{"formula": "cubic ordered NaBr0.75Cl0.25", "sg": "Pm-3m", "case": "on the lattice of Ag4Br3Cl", "xc": "DFT-PBE", "remark": "doubtful; without LO-TO splitting", "maximum zone-center phonon frequency (no LO-TO splitting) [cm-1]": 182}
{"formula": "LuTaO4", "sg": "P-4m2", "xc": "DFT-PBE", "remark": "without LO-TO splitting", "maximum zone-center phonon frequency (no LO-TO splitting) [cm-1]": 639}